Simulation summary

* β-Si₃N₄(0001) with a mixed termination of 6.0 NH₂ nm⁻² and 6.0 NH nm⁻², etch step (*N)Si(OH)3 + H2O(g) → *NH + Si(OH)4(g) (H2O breaking the last Si-N back bond, with a neighbouring group of the surface as the proton's relay; once the site has reacted with 2 H2O), 1.50 nm² cell: r²SCAN+rVV10 length of the new N-H bond in the product (shorter of two) 1.01 Å, length of the new N-H bond in the product (longer of two) 1.01 Å